{"formula": "amorphous HfSiO4–crystalline Ta3WN4 interface, with 7 interfacial O atoms per nm²", "xc": "r²SCAN", "remark": "a learned potential made the glass; this method failed its lab check", "effective work function [eV]": 5.615}
{"formula": "amorphous Al2O3–crystalline Ti3Mo interface", "xc": "r²SCAN", "remark": "a learned potential made the glass; this method failed its lab check", "effective work function [eV]": 3.509}
{"formula": "amorphous HfO2–PdZr interface", "xc": "r²SCAN", "remark": "a learned potential made the glass; this method failed a lab check: effective work function on HfO₂", "effective work function [eV]": 3.499}
{"formula": "Mn3Mo on amorphous HfO2", "xc": "r²SCAN", "remark": "a learned potential made the glass; this method failed a lab check: effective work function on HfO₂", "effective work function [eV]": 4.004}
{"formula": "crystalline Mo3Re on amorphous HfSiO4 with 2 O/nm² between them", "xc": "r²SCAN", "remark": "a learned potential made the glass; this method failed its lab check", "effective work function [eV]": 4.347}
{"formula": "crystalline HfTaC2 on amorphous HfO2 with 7 O/nm² between them", "xc": "r²SCAN", "remark": "a learned potential made the glass; this method failed its lab check", "effective work function [eV]": 3.684}
{"formula": "amorphous Al2O3–crystalline VN interface, with 2 interfacial O atoms per nm²", "xc": "r²SCAN", "remark": "a learned potential made the glass; this method failed its lab check", "effective work function [eV]": 4.854}
{"formula": "amorphous HfSiO4–crystalline V3Zr interface, with 2 interfacial O atoms per nm²", "xc": "r²SCAN", "remark": "a learned potential made the glass; this method failed its lab check", "effective work function [eV]": 3.899}
{"formula": "amorphous Al2O3–Hf3Ba interface", "xc": "r²SCAN", "remark": "a learned potential made the glass; this method failed a lab check: effective work function on HfO₂", "effective work function [eV]": 3.325}
{"formula": "amorphous SiO2–Hf3Ru interface", "xc": "r²SCAN", "remark": "a learned potential made the glass", "effective work function [eV]": 3.807, "work function of the parted electrode [eV]": 3.410, "unrelaxed work of separation [J/m²]": 2.825}
{"formula": "amorphous ZrO2–BaSi3 interface", "xc": "r²SCAN", "remark": "a learned potential made the glass; this method failed a lab check: effective work function on HfO₂", "effective work function [eV]": 3.568}
{"formula": "Au3Ta on amorphous Al2O3", "xc": "r²SCAN", "remark": "a learned potential made the glass; this method failed a lab check: effective work function on HfO₂", "effective work function [eV]": 4.521}
{"formula": "crystalline Zr3WN4 on amorphous HfO2 with 7 O/nm² between them", "xc": "r²SCAN", "remark": "a learned potential made the glass; this method failed its lab check", "effective work function [eV]": 4.468}
{"formula": "amorphous Al2O3–largely disordered LaMg interface, with 4.5 interfacial O atoms per nm²", "xc": "r²SCAN", "remark": "a learned potential made the glass; this method failed its lab check", "effective work function [eV]": 3.073}
{"formula": "amorphous HfO2–crystalline W interface, with 2 interfacial O atoms per nm²", "xc": "r²SCAN", "remark": "a learned potential made the glass; this method failed its lab check", "effective work function [eV]": 4.030}
{"formula": "amorphous ZrO2–crystalline HfTiN2 interface, with 2 interfacial O atoms per nm²", "xc": "r²SCAN", "remark": "a learned potential made the glass; this method failed its lab check", "effective work function [eV]": 3.986}
{"formula": "amorphous HfO2–Ir3Sb interface", "xc": "r²SCAN", "remark": "a learned potential made the glass; this method failed a lab check: effective work function on HfO₂", "effective work function [eV]": 4.782}
{"formula": "amorphous Al2O3–Rh3Mn interface", "xc": "r²SCAN", "remark": "a learned potential made the glass; this method failed a lab check: effective work function on HfO₂", "effective work function [eV]": 4.605}
{"formula": "amorphous ZrO2–Sc interface", "xc": "r²SCAN", "remark": "a learned potential made the glass; this method failed a lab check: effective work function on HfO₂", "effective work function [eV]": 3.639}
{"formula": "Pt3Ba on amorphous HfO2", "xc": "r²SCAN", "remark": "a learned potential made the glass; this method failed a lab check: effective work function on HfO₂", "effective work function [eV]": 4.070}
{"formula": "crystalline HfNb on amorphous ZrO2 with 7 O/nm² between them", "xc": "r²SCAN", "remark": "a learned potential made the glass; this method failed its lab check", "effective work function [eV]": 3.463}
{"formula": "crystalline Ru3Os on amorphous Al2O3", "xc": "r²SCAN", "remark": "a learned potential made the glass; this method failed its lab check", "effective work function [eV]": 4.820}
{"formula": "amorphous HfO2–crystalline W3TiN4 interface, with 4.5 interfacial O atoms per nm²", "xc": "r²SCAN", "remark": "a learned potential made the glass; this method failed its lab check", "effective work function [eV]": 4.780}
{"formula": "amorphous ZrO2–crystalline Ni3Al interface, with 7 interfacial O atoms per nm²", "xc": "r²SCAN", "remark": "a learned potential made the glass; this method failed its lab check", "effective work function [eV]": 4.870}